a photodiode's simulation (drift-diffusion, with HSE06's gap and carriers and r2SCAN's spectrum) gives NbTi7N8SBr7 in P4mm, tetragonal (wavelength: 850, thickness: 1500, diameter: 30, bias: 3, gap: HSE06, bands: hse06) a QE (λ = 850 nm) of 93 % and a photocurrent density at saturation of 1483.9 A/cm².
a photodiode's simulation (drift-diffusion, with HSE06's gap and carriers and r2SCAN's spectrum) predicts that InPdZrLi in F-43m, cubic (wavelength: 850, thickness: 800, diameter: 10, bias: 2.8, gap: HSE06, bands: hse06) has a QE (λ = 850 nm) of 97 % and a photocurrent density at saturation of 8103.2 A/cm².
a photodiode's simulation (drift-diffusion, with HSE06's gap and carriers and r2SCAN's spectrum) predicts that Ga4In3Sb3Te6 in F222, orthorhombic (wavelength: 850, thickness: 800, diameter: 10, bias: 2.8, gap: HSE06, bands: hse06) has a QE (λ = 850 nm) of 95 % and a photocurrent density at saturation of 15290.4 A/cm².
a photodiode's simulation (drift-diffusion, with HSE06's gap and carriers and r2SCAN+rVV10's spectrum) predicts that chalcopyrite cadmium silicon diarsenide (wavelength: 850, thickness: 800, diameter: 10, bias: 2.8, gap: HSE06, bands: hse06) has a QE (λ = 850 nm) of 0.00 % and a product of 3 dB bandwidth and QE of 0.00 GHz.
a photodiode's simulation (drift-diffusion from r2SCAN+rVV10 and HSE06, with an input set by hand) predicts that FeOCl-type titanium nitride bromide (wavelength: 850, thickness: 1500, diameter: 30, bias: 3, gap: HSE06, bands: hse06, shift: -0.3) (remark: with an input set by hand) has a QE (λ = 850 nm) of 100 % and a photocurrent density at saturation of 1866.4 A/cm².